DFT results

Na5CuO2Te (space group P4/mmm, tetragonal) by rev-vdW-DF2 => computed band gap E_g 1.4 eV
Mg3Pt2Cd2 (space group R-3m, rhombohedral) by PBEsol => compression modulus 89 GPa
Ba2SnBi5 (space group I4mm, tetragonal) by HSE06 => volume per atom 34 Å^3/atom
Zr3Ta3Ir2 (space group Pmm2) by HSE06 => computed band gap E_g 0.0 eV
Ag4IrNiAl6 (space group P4mm, tetragonal) by MS-B86bl => DOS near E_F (about ±0.4 eV) 0.313 states/eV per atom
Pb4CdSnS6 (space group P2/m, monoclinic) by HSE06 (remark: doubtful) => average electron effective mass 0.15 m_e
GaNi6Si (space group P4/mmm, tetragonal) by PET-OMat-S (machine-learned potential) => volume per atom 11 Å^3/atom
Ga5N2P3 (space group R3m, rhombohedral) by PET-OMat-S (machine-learned potential) => G_VRH 53.80 GPa, polycrystalline Young's modulus (Hill) 134.8 GPa, elastic constant C11 158.2 GPa, elastic constant C12 53.32 GPa, elastic constant C13 47.29 GPa, elastic constant C33 212.5 GPa